Simulation summary

hexaindium heptasulfide (In6S7) in P2_1/m, +1.5% (001) biaxial strain | GGA-PBEsol | E(ε) − E(0): 2.464 meV/atom | direction-averaged in-plane stress σ_ip (positive for tension): 1.175 GPa
RuAgF6 in R-3, ε_[0001] = +1.2%, uniaxial | HSE (remark: doubtful: the cell may not be fully relaxed) | E(ε) − E(0): -0.021 meV/atom
Zr4TiTaN6 in Amm2, +2% (100) biaxial strain | PET-MAD-S 1.6 (machine-learned potential) | E(ε) − E(0): 15.84 meV/atom | direction-averaged in-plane stress σ_ip (positive for tension): 10.48 GPa
4H-silicon carbide in P6_3mc, sheared by +3.6% between the [1-100] and [0001] axes | Vashishta (force field) | E(ε) − E(0): 5.013 meV/atom | shearing stress (τ): 4.215 GPa